Computed values

When RbPb4(AsO4)3 [P63] is calculated with an optimally tuned hybrid (PBE-based), the optimally tuned α_SR is 25.3 % and the spread Ω of the Wannier function used in the optimal tuning is 3.67 Å². We ran DFT (r2SCAN) on GdAl23Si6O48(001) [Pm] and found that its E_surf is 1.11 J/m2. When Mg3Cr2O8 [Cmce] (ion: Cu, by: interstitial, directions: 1) is calculated with a learned potential (on structures that it relaxed and DFT didn't), the MLIP migration barrier of interstitial Cu along the lowest-energy path is 0.47 eV. We ran DFT (r2SCAN) on Al7CrTa16O48 [Cmmm] and found that its bulk elastic modulus is 252 GPa. When Zr4TiAgIn2(210) [I4/mcm] is calculated with DFT (r2SCAN), the E_surf is 1.56 J/m2. When ScNbO4 [Cmcm] (ion: H, by: interstitial, directions: 1) is calculated with r2SCAN (on a learned potential's structures, which DFT didn't relax again where its forces were small, with any size correction from that potential's own relaxations), the lowest energy barrier for long-range migration of interstitial H is 0.11 eV. When RbAc4Sb3S2 [R3m] is calculated with r2SCAN+rVV10, the bulk elastic modulus is 41 GPa. When BaLa2O4 [P1] is calculated with HSEsol, the total magnetic moment per atom is 0.00 Bohr magnetons per atom.